First-principles data

We ran DFT (r2SCAN) on a neutral S monovacancy (V_{S}) in cubic zinc sulfide (S-rich conditions) and found that its E_form is 4.08 eV. When the ordered Hf0.5Zr0.5Zn3(10-11) surface (#187) (terminated by 2 Zn, with ZrZn beneath) is calculated with DFT (r2SCAN), the WF is 4.28 eV.